With PBEsol, we obtain for a (0001)-oriented surface of AlMg<sub>2</sub>Pd [#194] (4.3 Å film) (remark: doubtful) a vacuum work function of 2.68 eV.

With HISS, we obtain for a (11-20)-oriented surface of GeInN<sub>2</sub>Zr<sub>4</sub> [#187] (4.9 Å film) a vacuum work function of 3.31 eV.

Calculations on a (100)-oriented surface of Ba<sub>3</sub>Ge<sub>4</sub> [#71] (6.4 Å film) with PBEsol yield a vacuum work function of 2.85 eV.

Calculations on a (100)-oriented surface of GaMnNiPd [#119] (3.8 Å film) with r2SCAN+SOC yield a vacuum work function of 4.27 eV.

Calculations on a (010)-oriented surface of Nb<sub>6</sub>Ti<sub>2</sub>Zr [#12] (4.6 Å film) with AM05 yield a vacuum work function of 3.77 eV.

With HISS+SOC, we obtain for a (100)-oriented surface of Pd<sub>2</sub>Ta [#71] (5.7 Å film) a vacuum work function of 4.18 eV.

Calculations on Ti₂CrIr (110) [Fm3̄m] (6.4 Å slab) with r²SCAN yield a vacuum work function of 4.50 eV.

Calculations on a (010)-oriented surface of C<sub>3</sub>La<sub>2</sub>MoW [#8] (3.4 Å film) with rev-vdW-DF2 yield a vacuum work function of 2.29 eV.

Calculations on a (110)-oriented surface of AlNb<sub>2</sub>Ta [#123] (11.9 Å film) with optPBE-vdW yield a vacuum work function of 4.84 eV.

With r2SCAN+rVV10, we obtain for a (100)-oriented surface of CoNiPd [#12] (10.6 Å film) a vacuum work function of 4.67 eV.

Calculations on a (11-20)-oriented surface of AuBiPdSn [#156] (6.4 Å film) with HSE06 yield a vacuum work function of 4.41 eV.

Calculations on the (010) surface of Fe5NiAl6 [Cmmm] (12.1 Å film) with r²SCAN (remark: doubtful) yield a vacuum work function of 4.50 eV.

Calculations on the (11-20) surface of Ag3Cu4 [R-3m] (6.8 Å film) with r2SCAN+SOC (remark: doubtful: the k-mesh, or the interpolation on it, may be too coarse) yield a vacuum work function of 4.24 eV.

Calculations on a (100)-oriented surface of AsBa<sub>2</sub>GaSn [#11] (7.5 Å film) with PBEsol (remark: doubtful) yield a vacuum work function of 3.04 eV.

With LDA, we obtain for a (110)-oriented surface of AgHfMgZr [#99] (8.9 Å film) a vacuum work function of 3.99 eV.

Calculations on a (110)-oriented surface of Al<sub>3</sub>Fe<sub>4</sub>Mn [#123] (6.0 Å film) with r²SCAN (remark: doubtful) yield a vacuum work function of 4.62 eV.

Calculations on a (10-11)-oriented surface of GaIn<sub>8</sub>Sn<sub>6</sub> [#148] (13.6 Å film) with HISS yield a vacuum work function of 4.12 eV.

Calculations on a (11-20)-oriented surface of C<sub>2</sub>Hf<sub>3</sub>NbSi<sub>2</sub> [#156] (8.0 Å film) with optB88-vdW yield a vacuum work function of 3.78 eV.

With PBEsol, we obtain for a (11-20)-oriented surface of AsBa<sub>2</sub>GePt<sub>6</sub> [#166] (10.0 Å film) a vacuum work function of 4.36 eV.

Calculations on the (001) surface of Mg5ZnGa6 [Immm] (6.3 Å film) with r²SCAN yield a vacuum work function of 3.81 eV.

With r²SCAN, we obtain for a (10-10)-oriented slab of Cu<sub>2</sub>LaMg (about 8 Å thick, with Au for the outermost Cu) a vacuum work function of 3.31 eV.

Calculations on the (101) surface of ScNiAlN [P4/nmm] (9.4 Å film) with BEEF-vdW yield a vacuum work function of 3.89 eV.

Calculations on a (110)-oriented surface of Mo<sub>2</sub>Ta<sub>3</sub>W [#123] (9.0 Å film) with GAM yield a vacuum work function of 4.55 eV.

Calculations on a (110)-oriented slab of AuBiPd<sub>2</sub> (about 9 Å thick) with r²SCAN yield a vacuum work function of 4.61 eV.

With vdW-DF-C09, we obtain for a (010)-oriented surface of GaLa<sub>2</sub>Ni<sub>2</sub> [#15] (5.5 Å film) a vacuum work function of 1.87 eV.

With LDA, we obtain for a (100)-oriented surface of InIr [#12] (12.0 Å film) a vacuum work function of 4.19 eV.

Calculations on a (0001)-oriented surface of FeNi<sub>3</sub> [#194] (8.0 Å film) with SCAN+rVV10 yield a vacuum work function of 5.19 eV.

With vdW-DF-cx, we obtain for the (100) surface of LaPdGeP [P4/nmm] (12.5 Å film) a vacuum work function of 3.59 eV.

With r²SCAN, we obtain for a (110)-oriented slab of In<sub>2</sub>MgSc<sub>3</sub> (about 8 Å thick, with Tl for the outermost In) a vacuum work function of 4.03 eV.

Calculations on a (100)-oriented surface of Al<sub>4</sub>Ca [#139] (4.3 Å film) with PBEsol+D3 yield a vacuum work function of 3.92 eV.

Calculations on a (11-20)-oriented slab of AgGaZn (about 9 Å thick) with BEEF-vdW yield a vacuum work function of 4.50 eV.

Calculations on a (100)-oriented surface of MoNi<sub>2</sub>Pt [#119] (3.6 Å film) with r2SCAN+rVV10 yield a vacuum work function of 5.17 eV.